Simulation summary

Cu₂HgSnTe₂S₂ (No. 5), electrons by HSE06 with spin–orbit coupling => maximum PF/τ at 300 K 3.4 ×10¹⁰ W/(m K² s), maximum PF/τ at 600 K 12 ×10¹⁰ W/(m K² s), maximum PF/τ at 900 K 22 ×10¹⁰ W/(m K² s)
gallium monosulfide (GaS) (No. 187) by r2SCAN+rVV10 => rms displacement of Ga along c at 298 K 0.110 Å, rms thermal displacement of Ga atoms normal to the c axis at 298 K 0.100 Å, rms displacement of S along c at 298 K 0.118 Å, rms thermal displacement of S atoms normal to the c axis at 298 K 0.094 Å
cubic Laves phase EuPt₂ by r²SCAN => root-mean-square displacement of Eu along one axis at 298 K 0.088 Å, root-mean-square displacement of Pt along one axis at 298 K 0.077 Å
NaGaGe₂O₆ pyroxene, electrons by r2SCAN with spin–orbit coupling => S (300 K, doping 1e+18 cm⁻³) -355 uV/K, S (300 K, doping 1e+19 cm⁻³) -170 uV/K, S (300 K, doping 1e+20 cm⁻³) -48 uV/K
AlPSe (No. 12), calculated at 300 K by r2SCAN+rVV10 => a-axis lattice thermal conductivity of a single 100 nm grain 1.4 W m-1 K-1, intragrain lattice thermal conductivity along b for a grain size of 100 nm 16 W m-1 K-1, c-axis κph within one 100 nm crystallite 4.1 W m-1 K-1
EuClF (P4/nmm) by r²SCAN => root-mean-square displacement of Eu along one axis at 0 K 0.036 Å, root-mean-square displacement of Cl along one axis at 0 K 0.057 Å, root-mean-square displacement of F along one axis at 0 K 0.062 Å
TaFeP (No. 62) by r2SCAN with spin–orbit coupling (remark: The undoped crystal's own electrons and holes change the coefficient by 10 μV/K or more up to 10²¹ per cm³ at 300 K, up to 10²¹ at 600 K and up to 10²¹ at 900 K, and the second set's often at heavier doping and lower temperature too. Those values, of which some even have their sign reversed, hang on the overlap, and on giving electrons and holes the same relaxation time. r2SCAN can close a real gap. HSE06 gives these bands no gap) => intrinsic Seebeck coefficient at 300 K with DOS scattering -3 uV/K, intrinsic Seebeck coefficient at 600 K with DOS scattering -6 uV/K, intrinsic Seebeck coefficient at 900 K with DOS scattering -6 uV/K
CuAlTeS (I212121) by r²SCAN => maximum squared thickness-shear coupling factor 0.0 %, maximum e31,f of a clamped film 0.04 C m⁻², max. energy harvesting FoM 0.02 GPa
FeSi-type PtAl by PBEsol with spin–orbit coupling => (1/ρ)(dρ/dT) at 300 K 0.37 % per K, ρ(77 K) 5.3 micro-ohm cm, 300 K resistivity of a 8 nm line along the most conductive of the three axes 79 micro-ohm cm, current-weighted MFP at 300 K 15 nm, transport relaxation time τtr (Drude model, 300 K) 25 fs, electronic thermal conductivity LσT at 300 K (Wiedemann–Franz) 24 W m-1 K-1
TmPS (No. 62) by r²SCAN => root-mean-square displacement of Tm along one axis at 0 K 0.032 Å, root-mean-square displacement of P along one axis at 0 K 0.049 Å, root-mean-square displacement of S along one axis at 0 K 0.046 Å
CuRuF₅ (No. 44) by PBEsol+U (remark: has imaginary modes) => ε∞ 3.42, index of refraction 1.85, double refraction 0.339, sub-gap reflectivity R 0.089, optical polarizability 10.7 Å³ per formula unit, highest polar LO phonon frequency 687 cm⁻¹
gallium orthotantalate (GaTaO₄) (No. 109) by r²SCAN => 11 component of the elastic stiffness tensor in Voigt notation 456 GPa, 12 component of the elastic stiffness tensor in Voigt notation 51.1 GPa, 13 component of the elastic stiffness tensor in Voigt notation 166 GPa, 33 component of the elastic stiffness tensor in Voigt notation 441 GPa, 44 component of the elastic stiffness tensor in Voigt notation 109 GPa, 66 component of the elastic stiffness tensor in Voigt notation 54.1 GPa
ZnAlON (No. 29) by r²SCAN => cv at 298 K 0.569 J/g·K
GeV₄Te₈ (No. 216) by r2SCAN+rVV10 => magnetic moment on the germanium atom 0.04 Bohr magnetons, magnetic moment on the vanadium atom 1.96 Bohr magnetons
MgZnTeSe (R3m), electrons by HSE06 with spin–orbit coupling => S (600 K, doping 1e+18 cm⁻³) -354 uV/K, S (600 K, doping 1e+19 cm⁻³) -171 uV/K, S (600 K, doping 1e+20 cm⁻³) -74 uV/K
triberyllium diphosphide (Be₃P₂) (No. 137), calculated at 600 K by r²SCAN => a-axis lattice thermal conductivity of a single 100 nm grain 6.7 W m-1 K-1, intragrain lattice thermal conductivity along b for a grain size of 100 nm 6.7 W m-1 K-1, c-axis κph within one 100 nm crystallite 5.0 W m-1 K-1